Task: estimate the r2SCAN + SOC result for holes in the valence band of tetragonal SnBe2GeP4 in I-4, #82.
Answer: largest ratio of power factor to scattering time at 300 K with a thermopower of at least 100 μV/K in magnitude 10 ×10¹⁰ W/(m K² s)